First-principles data

| crystal | symmetry | system | experimental value | theory | remark | result |
|---|---|---|---|---|---|---|
| Li3AlGa2S6 | C2 | - | - | HSE06@PBE | - | calculated band gap 2.6 eV |
| monoclinic GdYBr$_6$ | C2 | nanosheet, 1-layer | - | PBE+D3(BJ) | - | mean distance to the nearest neighbour 2.804 Å; height between the outermost atoms 3.220 Å; lattice constant a 7.125 Å |
| orthorhombic NiCuZn$_2$ | Pmmm | Fe on the Ni site, -2.4% biaxial strain in the (010) plane ({001} in the parent tetragonal cell), 1/8 doping | - | PBE | - | density of states within about 0.4 eV of the Fermi level 0.413 states/eV per atom; spin polarisation near the Fermi level -8.45 %; net spin moment of the cell 2.001 μB; largest spin moment on one atom 2.238 μB |
| MgAu2TiGe2 | R3m | (11-20) surface, 8.6 Å film | - | PET-OMAD-S (machine-learned potential) | - | surface energy 1.2 J/m2 |
| triclinic Ti$_2$NbAl$_9$ | P-1 | neutral Al vacancy (site 2 of 4), 24-atom host supercell, chemical potentials taken from the elemental phases | - | vdW-DF2 | doubtful: it includes the strain energy of another functional's geometry | formation energy 2.2 eV |
| LiF (lithium fluoride) | - | (001) surface plane, 16.0 Å thick film | LiF (Fm-3m): surface energy = 0.34 J/m² (single crystal, solid-vapour) | PBE | doubtful: it includes the strain energy of another functional's geometry | surface energy 0.2 J/m2 |
| tetragonal Ge$_2$SiN$_4$ | I-42d | neutral N vacancy, simulation box of 28 atoms | - | LDA | doubtful: the moment doesn't fit the electron count, so bands are partly filled on this k-mesh | net spin moment of the cell 0.617 μB; largest spin moment on one atom 0.173 μB |
| Bi2InSbTe6 | - | Sn substituting for Bi (site 1 of 2) in a sheet, 1 in 4 | - | r2SCAN | - | lattice constant a 4.334 Å; lattice constant b 7.512 Å; height between the outermost atoms 7.356 Å; mean distance from the doped site to its 6 nearest neighbours 3.086 Å; change in area per atom -0.693 % |